DFT results

Calculations on GaAlCuAgSe2Te2 (space group C2) ((1+1) SL) with PET-OMat-S+D3(BJ) (machine-learned potential) yield an isotropic shear modulus μ (Hill approximation) of 19.39 GPa, an isotropic Young's modulus in the Voigt–Reuss–Hill (VRH) scheme of 52.15 GPa, a max. Γ phonon freq. (computed cell) of 339.8 cm⁻¹, a Poisson's ratio (Voigt–Reuss–Hill average) of 0.344, a longitudinal acoustic velocity (polycrystalline average) of 3.852 km/s and a shear sound speed (polycrystalline) of 1.876 km/s. Calculations on GaAlCu3NiHf2 (space group P3m1) ((1+1) SL) with PET-OMat-S (machine-learned potential) yield an isotropic shear modulus μ (Hill approximation) of 63.56 GPa, an isotropic Young's modulus in the Voigt–Reuss–Hill (VRH) scheme of 164.7 GPa, an elastic constant C11 of 218.6 GPa, an elastic constant C12 of 101.3 GPa, an elastic constant C13 of 84.63 GPa and an elastic constant C33 of 232.1 GPa. Calculations on Ni6VTa (space group P21/m) ((2+2) SL) with PET-OMat-S (machine-learned potential) yield an isotropic shear modulus μ (Hill approximation) of 88.10 GPa, an isotropic Young's modulus in the Voigt–Reuss–Hill (VRH) scheme of 232.4 GPa, a Poisson's ratio (Voigt–Reuss–Hill average) of 0.319, a longitudinal acoustic velocity (polycrystalline average) of 5.666 km/s, a shear sound speed (polycrystalline) of 2.921 km/s and a Debye temperature (elastic) of 428.4 K. Calculations on Ga2ZnCuZr2Hf2 (space group R3m) ((4+4) SL) with SevenNet-0 (machine-learned potential) yield an isotropic shear modulus μ (Hill approximation) of 9.59 GPa, an isotropic Young's modulus in the Voigt–Reuss–Hill (VRH) scheme of 28.00 GPa, a Poisson's ratio (Voigt–Reuss–Hill average) of 0.460, a longitudinal acoustic velocity (polycrystalline average) of 3.723 km/s, a shear sound speed (polycrystalline) of 1.019 km/s and a Debye temperature (elastic) of 131.7 K. With PET-OMat-S (machine-learned potential), we obtain for Cr4AsP (space group P4/mmm) ((1+1) SL) (remark: not the ground state) an isotropic shear modulus μ (Hill approximation) of 63.09 GPa, an isotropic Young's modulus in the Voigt–Reuss–Hill (VRH) scheme of 166.1 GPa, a Poisson's ratio (Voigt–Reuss–Hill average) of 0.316, a longitudinal acoustic velocity (polycrystalline average) of 6.291 km/s, a shear sound speed (polycrystalline) of 3.262 km/s and a Debye temperature (elastic) of 444.2 K. Calculations on ZnAg2GeTe4 (space group I-4) with PET-OMat-S (machine-learned potential) yield an isotropic shear modulus μ (Hill approximation) of 15.13 GPa, an isotropic Young's modulus in the Voigt–Reuss–Hill (VRH) scheme of 40.31 GPa, an elastic constant C11 of 53.99 GPa, an elastic constant C12 of 34.82 GPa, an elastic constant C13 of 33.36 GPa and an elastic constant C33 of 49.20 GPa. Calculations on Mn2Mo2VTaGe2 (space group P-4m2) ((1+1) SL) with PET-OMat-S (machine-learned potential) yield an isotropic shear modulus μ (Hill approximation) of 58.81 GPa, an isotropic Young's modulus in the Voigt–Reuss–Hill (VRH) scheme of 159.0 GPa, a Poisson's ratio (Voigt–Reuss–Hill average) of 0.352, a longitudinal acoustic velocity (polycrystalline average) of 5.123 km/s, a shear sound speed (polycrystalline) of 2.448 km/s and a Debye temperature (elastic) of 337.2 K. With SevenNet-0 (machine-learned potential), we obtain for Ga2Pt2Y (space group P4/nmm) an isotropic shear modulus μ (Hill approximation) of 10.51 GPa, an isotropic Young's modulus in the Voigt–Reuss–Hill (VRH) scheme of 30.63 GPa, an elastic constant C11 of 124.2 GPa, an elastic constant C12 of 116.5 GPa, an elastic constant C13 of 116.9 GPa and an elastic constant C33 of 156.7 GPa. Calculations on NbVReMoB4 (space group Amm2) (2 + 2 superlattice) with PET-OMAD-S (machine-learned potential) yield an isotropic shear modulus μ (Hill approximation) of 172.2 GPa, an isotropic Young's modulus in the Voigt–Reuss–Hill (VRH) scheme of 427.2 GPa, a Poisson's ratio (Voigt–Reuss–Hill average) of 0.240, a longitudinal acoustic velocity (polycrystalline average) of 7.191 km/s, a shear sound speed (polycrystalline) of 4.205 km/s and a Debye temperature (elastic) of 644.4 K. With EAM (force field), we obtain for AlNiMg2 (space group P63/mmc) an isotropic shear modulus μ (Hill approximation) of 16.08 GPa, an isotropic Young's modulus in the Voigt–Reuss–Hill (VRH) scheme of 44.68 GPa, an elastic constant C11 of 92.70 GPa, an elastic constant C12 of 75.20 GPa, an elastic constant C13 of 50.21 GPa and an elastic constant C33 of 80.02 GPa. With MACE-MPA-0 (machine-learned potential), we obtain for Fe3Co2Ir2Cu (space group P4/mmm) (2 + 2 superlattice) an isotropic shear modulus μ (Hill approximation) of 51.11 GPa, an isotropic Young's modulus in the Voigt–Reuss–Hill (VRH) scheme of 141.3 GPa, an elastic constant C11 of 324.3 GPa, an elastic constant C12 of 76.19 GPa, an elastic constant C13 of 200.2 GPa and an elastic constant C33 of 206.0 GPa. With PET-OMAD-S (machine-learned potential), we obtain for PbSnCa2AsP (space group P4mm) ((1+1) SL) an isotropic shear modulus μ (Hill approximation) of 22.86 GPa, an isotropic Young's modulus in the Voigt–Reuss–Hill (VRH) scheme of 58.01 GPa, an elastic constant C11 of 69.48 GPa, an elastic constant C12 of 45.94 GPa, an elastic constant C13 of 16.74 GPa and an elastic constant C33 of 80.54 GPa. Calculations on Ga3Al3N3P2As (space group P1) ((2+2) SL) with SevenNet-0 (machine-learned potential) yield an isotropic shear modulus μ (Hill approximation) of 31.40 GPa, an isotropic Young's modulus in the Voigt–Reuss–Hill (VRH) scheme of 83.21 GPa, a Poisson's ratio (Voigt–Reuss–Hill average) of 0.325, an empirical-model Hv of 4.742 GPa, a longitudinal acoustic velocity (polycrystalline average) of 5.468 km/s and a shear sound speed (polycrystalline) of 2.785 km/s. With PET-OMat-S (machine-learned potential), we obtain for GaAlPd2 (space group P4/mmm) ((1+1) SL) an isotropic shear modulus μ (Hill approximation) of 35.82 GPa, an isotropic Young's modulus in the Voigt–Reuss–Hill (VRH) scheme of 98.68 GPa, a Poisson's ratio (Voigt–Reuss–Hill average) of 0.378, a longitudinal acoustic velocity (polycrystalline average) of 4.588 km/s, a shear sound speed (polycrystalline) of 2.035 km/s and a Debye temperature (elastic) of 278.1 K. Calculations on Cr2V5Nb5 (space group Pmma) ((2+2) SL) with MACE-MPA-0 (machine-learned potential) yield an isotropic shear modulus μ (Hill approximation) of 47.99 GPa, an isotropic Young's modulus in the Voigt–Reuss–Hill (VRH) scheme of 132.7 GPa, a Poisson's ratio (Voigt–Reuss–Hill average) of 0.383, a longitudinal acoustic velocity (polycrystalline average) of 5.806 km/s, a shear sound speed (polycrystalline) of 2.530 km/s and a Debye temperature (elastic) of 343.4 K. Calculations on InCdSr4Si2 (space group Pmm2) ((1+1) SL) with PET-OMAD-S (machine-learned potential) yield an isotropic shear modulus μ (Hill approximation) of 20.83 GPa, an isotropic Young's modulus in the Voigt–Reuss–Hill (VRH) scheme of 51.71 GPa, a Poisson's ratio (Voigt–Reuss–Hill average) of 0.241, a longitudinal acoustic velocity (polycrystalline average) of 3.771 km/s, a shear sound speed (polycrystalline) of 2.203 km/s and a Debye temperature (elastic) of 232.4 K. With PET-OMat-S (machine-learned potential), we obtain for Ba4Cu3Ag3 (space group P2/m) (1 + 1 superlattice) an isotropic shear modulus μ (Hill approximation) of 11.65 GPa, an isotropic Young's modulus in the Voigt–Reuss–Hill (VRH) scheme of 30.24 GPa, a Poisson's ratio (Voigt–Reuss–Hill average) of 0.298, a longitudinal acoustic velocity (polycrystalline average) of 2.715 km/s, a shear sound speed (polycrystalline) of 1.455 km/s and a Debye temperature (elastic) of 152.2 K. Calculations on AuAg (space group Pmma) ((3+3) SL) with EAM (force field) yield an isotropic shear modulus μ (Hill approximation) of 30.72 GPa, an isotropic Young's modulus in the Voigt–Reuss–Hill (VRH) scheme of 84.90 GPa, a Poisson's ratio (Voigt–Reuss–Hill average) of 0.382, a longitudinal acoustic velocity (polycrystalline average) of 3.288 km/s, a shear sound speed (polycrystalline) of 1.437 km/s and a Debye temperature (elastic) of 187.8 K. With MACE-MPA-0 (machine-learned potential), we obtain for Ni4InSb (space group F-43m) an isotropic shear modulus μ (Hill approximation) of 17.08 GPa, an isotropic Young's modulus in the Voigt–Reuss–Hill (VRH) scheme of 49.05 GPa, an elastic constant C11 of 141.8 GPa, an elastic constant C12 of 119.7 GPa, an elastic constant C44 of 22.92 GPa and a max. Γ phonon freq. (computed cell) of 276.0 cm⁻¹. Calculations on CaYPd4Si2P2 (space group P4mm) (1 + 1 superlattice) with SevenNet-l3i5 (machine-learned potential) yield an isotropic shear modulus μ (Hill approximation) of 37.40 GPa, an isotropic Young's modulus in the Voigt–Reuss–Hill (VRH) scheme of 102.0 GPa, a Poisson's ratio (Voigt–Reuss–Hill average) of 0.364, a longitudinal acoustic velocity (polycrystalline average) of 5.173 km/s, a shear sound speed (polycrystalline) of 2.395 km/s and a Debye temperature (elastic) of 311.6 K. Calculations on Al3CuAg2WMo (space group P4mm) ((1+1) SL) with PET-MAD-S 1.6 (machine-learned potential) yield an isotropic shear modulus μ (Hill approximation) of 53.37 GPa, an isotropic Young's modulus in the Voigt–Reuss–Hill (VRH) scheme of 143.4 GPa, an elastic constant C11 of 203.0 GPa, an elastic constant C12 of 147.6 GPa, an elastic constant C13 of 109.8 GPa and an elastic constant C33 of 229.8 GPa. With SevenNet-0 (machine-learned potential), we obtain for Pd2Lu2Li2SiGe (space group P3m1) ((3+3) SL) an isotropic shear modulus μ (Hill approximation) of 10.14 GPa, an isotropic Young's modulus in the Voigt–Reuss–Hill (VRH) scheme of 29.30 GPa, a Poisson's ratio (Voigt–Reuss–Hill average) of 0.445, a longitudinal acoustic velocity (polycrystalline average) of 3.443 km/s, a shear sound speed (polycrystalline) of 1.089 km/s and a Debye temperature (elastic) of 145.2 K. Calculations on Mo3NbTiTa (space group P2/c) ((2+2) SL) with PET-MAD-S 1.6 (machine-learned potential) yield an isotropic shear modulus μ (Hill approximation) of 65.92 GPa, an isotropic Young's modulus in the Voigt–Reuss–Hill (VRH) scheme of 173.2 GPa, a Poisson's ratio (Voigt–Reuss–Hill average) of 0.313, a longitudinal acoustic velocity (polycrystalline average) of 4.889 km/s, a shear sound speed (polycrystalline) of 2.549 km/s and a Debye temperature (elastic) of 332.7 K. With SevenNet-0 (machine-learned potential), we obtain for GaHg2CuSe2S2 (space group Cm) ((2+2) SL) an isotropic shear modulus μ (Hill approximation) of 15.06 GPa, an isotropic Young's modulus in the Voigt–Reuss–Hill (VRH) scheme of 41.16 GPa, a Poisson's ratio (Voigt–Reuss–Hill average) of 0.367, a longitudinal acoustic velocity (polycrystalline average) of 3.345 km/s, a shear sound speed (polycrystalline) of 1.534 km/s and a Debye temperature (elastic) of 177.1 K. With MACE-MPA-0 (machine-learned potential), we obtain for SnCdPb2Se2S2 (space group P2/m) ((2+2) SL) an isotropic shear modulus μ (Hill approximation) of 18.84 GPa, an isotropic Young's modulus in the Voigt–Reuss–Hill (VRH) scheme of 50.06 GPa, a Poisson's ratio (Voigt–Reuss–Hill average) of 0.329, a longitudinal acoustic velocity (polycrystalline average) of 3.286 km/s, a shear sound speed (polycrystalline) of 1.659 km/s and a Debye temperature (elastic) of 186.2 K. With PET-OMat-S (machine-learned potential), we obtain for Hg2Cd2Mg2S4TeSe (space group Cm) ((1+1) SL) an isotropic shear modulus μ (Hill approximation) of 15.22 GPa, an isotropic Young's modulus in the Voigt–Reuss–Hill (VRH) scheme of 41.20 GPa, a max. Γ phonon freq. (computed cell) of 332.1 cm⁻¹, a Poisson's ratio (Voigt–Reuss–Hill average) of 0.353, a longitudinal acoustic velocity (polycrystalline average) of 3.641 km/s and a shear sound speed (polycrystalline) of 1.734 km/s. Calculations on Nb2Mo4Co3Ru3 (space group Pmm2) (1 + 1 superlattice) with MACE-MPA-0 (machine-learned potential) yield an isotropic shear modulus μ (Hill approximation) of 44.89 GPa, an isotropic Young's modulus in the Voigt–Reuss–Hill (VRH) scheme of 126.5 GPa, a Poisson's ratio (Voigt–Reuss–Hill average) of 0.408, a longitudinal acoustic velocity (polycrystalline average) of 5.371 km/s, a shear sound speed (polycrystalline) of 2.115 km/s and a Debye temperature (elastic) of 292.8 K. Calculations on Al3ZrHf (space group Cc) ((2+2) SL) with MACE-MPA-0 (machine-learned potential) yield an isotropic shear modulus μ (Hill approximation) of 66.37 GPa, an isotropic Young's modulus in the Voigt–Reuss–Hill (VRH) scheme of 168.2 GPa, a max. Γ phonon freq. (computed cell) of 372.3 cm⁻¹, a Poisson's ratio (Voigt–Reuss–Hill average) of 0.267, a longitudinal acoustic velocity (polycrystalline average) of 5.730 km/s and a shear sound speed (polycrystalline) of 3.232 km/s. Calculations on Fe6ScAlN (space group P4mm) (1 + 1 superlattice) with MACE-MPA-0 (machine-learned potential) (remark: doubtful: it relaxed to a cell whose proportions differ from the given one's by over 8%) yield an isotropic shear modulus μ (Hill approximation) of 60.02 GPa, an isotropic Young's modulus in the Voigt–Reuss–Hill (VRH) scheme of 159.4 GPa, a max. Γ phonon freq. (computed cell) of 494.2 cm⁻¹, a Poisson's ratio (Voigt–Reuss–Hill average) of 0.328, a longitudinal acoustic velocity (polycrystalline average) of 5.893 km/s and a shear sound speed (polycrystalline) of 2.983 km/s. With PET-OMat-S+D3(BJ) (machine-learned potential), we obtain for HgCdTe2 (space group P3m1) ((2+2) SL) an isotropic shear modulus μ (Hill approximation) of 12.63 GPa, an isotropic Young's modulus in the Voigt–Reuss–Hill (VRH) scheme of 34.35 GPa, a Poisson's ratio (Voigt–Reuss–Hill average) of 0.360, a longitudinal acoustic velocity (polycrystalline average) of 2.924 km/s, a shear sound speed (polycrystalline) of 1.368 km/s and a Debye temperature (elastic) of 140.2 K. With MACE-MPA-0 (machine-learned potential), we obtain for PbSnCdCa4 (space group R-3m) ((2+2) SL) an isotropic shear modulus μ (Hill approximation) of 20.23 GPa, an isotropic Young's modulus in the Voigt–Reuss–Hill (VRH) scheme of 49.80 GPa, an elastic constant C11 of 58.96 GPa, an elastic constant C12 of 19.25 GPa, an elastic constant C13 of 15.03 GPa and an elastic constant C33 of 60.90 GPa. With SevenNet-l3i5 (machine-learned potential), we obtain for BaSrIn2Sn2H2 (space group Pm) (1 + 1 superlattice) an isotropic shear modulus μ (Hill approximation) of 11.71 GPa, an isotropic Young's modulus in the Voigt–Reuss–Hill (VRH) scheme of 31.31 GPa, a Poisson's ratio (Voigt–Reuss–Hill average) of 0.337, a longitudinal acoustic velocity (polycrystalline average) of 2.974 km/s, a shear sound speed (polycrystalline) of 1.475 km/s and a Debye temperature (elastic) of 164.8 K.